{"compound": "AlCpCl2 adsorbed on Al/Ir-terminated IrAl(110)", "method": "rev-vdW-DF2", "length of the Al–C bond in the adsorbed state [angstrom]": 2.14, "d_max(Al-Cl) within the adsorbate [angstrom]": 2.28}